DFT results

Compound	Symmetry	Case	Theory	Remark	A_iso(¹⁷⁷Hf) [MHz]	Axial part (A∥ − A_iso)/2 of the ¹⁷⁷Hf hyperfine tensor [MHz]
HfO2	Pca21	N on O's site next to Sc on Hf's site, charge +1, spin 1/2, on the O site with 3 Hf at a mean 2.10 Å, about C1 symmetry, nucleus: Hf with 7 O at 2.05 to 2.41 Å, 3.22 Å from the atom with the most spin	r2SCAN on HSE06 geometries	the electron may be partly the host's own; the isotropic part lacks core polarization	19.7	1.92
HfO₄Zr	#7	(C_O–C_O) defect complex, polar orthorhombic phase, Hf and Zr in alternate (001) planes, charge +1, spin 1/2, on the O site with 2 Hf and 2 Zr at a mean 2.19 Å and the O site with 2 Hf and 2 Zr at a mean 2.19 Å, about C1 symmetry, nucleus: Hf with 7 O at 2.05 to 2.26 Å, 4.72 Å from the atom with the most spin	r2SCAN on HSE06 geometries	hardly checked against measurements for such a metal; this charge is never the stable one; the isotropic part lacks core polarization	10.6	0.71